Computed values

[DFT-HSE06] inverse spinel zinc orthostannate [P4₁22, tetragonal], Al-for-Sn substitution: shortest Al–O bond length, q = +1 = 1.86 angstrom, off-center displacement of Al (charge state +1) = 0.26 angstrom, shortest Al–O bond length, q = -1 = 1.90 angstrom, off-center displacement of Al (charge state -1) = 0.00 angstrom